[SevenNet-l3i5 (machine-learned potential)] Ta₂LiNaO₆ [#146] (remark: without LO-TO splitting): highest Γ-point phonon frequency = 904 cm⁻¹
[DFT (PBE)] Ga₂InScO₆ [#146], under biaxial strain of +1.6% in the (0001) plane (remark: without LO-TO splitting): highest Γ-point phonon frequency = 598 cm⁻¹
[PET-OMat-S (machine-learned potential)] Ga2Al3N2As3 [Cm] (remark: without LO-TO splitting): highest Γ-point phonon frequency = 652 cm⁻¹
[MACE-MPA-0 (machine-learned potential)] Tl₆Mo [#225] (remark: without LO-TO splitting): highest Γ-point phonon frequency = 108 cm⁻¹
[MACE-MPA-0 (machine-learned potential)] InScYN₃ [#107] (remark: without LO-TO splitting): highest Γ-point phonon frequency = 563 cm⁻¹
[DFT (PBE)] cubic CsHgCl3 [Pm-3m] (remark: without LO-TO splitting): highest Γ-point phonon frequency = 190 cm⁻¹
[GFN1-xTB (tight binding)] Ag₂ClI [#166] (remark: without LO-TO splitting): highest Γ-point phonon frequency = 163 cm⁻¹
[SevenNet-0 (machine-learned potential)] Zr₂HfSiO₈ [#8] (remark: without LO-TO splitting): highest Γ-point phonon frequency = 817 cm⁻¹
[r2SCAN meta-GGA] vacancy-ordered double perovskite cesium tin(IV) iodide, uniaxial strain ∥ [001]: -1% (remark: without LO-TO splitting): highest Γ-point phonon frequency = 160 cm⁻¹
[PET-OMAD-S (machine-learned potential)] CaHfAu2Sn4 [P4/mmm] (remark: without LO-TO splitting): highest Γ-point phonon frequency = 215 cm⁻¹
[MACE-MPA-0 (machine-learned potential)] SiGe₅P₈ [#6] (remark: without LO-TO splitting): highest Γ-point phonon frequency = 451 cm⁻¹
[DFT (PBEsol)] Na2Be3S4 [P-6m2], -1.2% biaxial strain in the (0001) plane (remark: without LO-TO splitting): highest Γ-point phonon frequency = 755 cm⁻¹
[PET-MAD-S 1.6+D3(BJ) (machine-learned potential)] ZnPbTe₂ [#187] (remark: without LO-TO splitting): highest Γ-point phonon frequency = 230 cm⁻¹
[DFT (PBEsol)] Ge5Si [P-3m1], -3% biaxial strain in the (0001) plane (remark: without LO-TO splitting): highest Γ-point phonon frequency = 410 cm⁻¹
[PET-OMAD-S+D3(BJ) (machine-learned potential)] AsSbSeTe₂ [#11] (remark: without LO-TO splitting): highest Γ-point phonon frequency = 191 cm⁻¹
[DFT (PBEsol)] cubic perovskite potassium tin iodide [#221], at 8 gigapascals (remark: doubtful: the k-mesh, or the interpolation on it, may be too coarse; without LO-TO splitting): highest Γ-point phonon frequency = 171 cm⁻¹